CsMgMnCl₆ in #5 / r2SCAN+U+rVV10 / mean Bader charge (Cs) 0.90 e / mean Bader charge (Mg) 1.74 e / mean Bader charge (Mn) 1.62 e / mean Bader charge (Cl) -0.71 e
RbBaSiO3(OH) in P21 / DFT-r2SCAN / mean Bader charge (Rb) 0.85 e / mean Bader charge (Ba) 1.64 e / mean Bader charge (H) 0.61 e / mean Bader charge (Si) 3.29 e / mean Bader charge (O) -1.60 e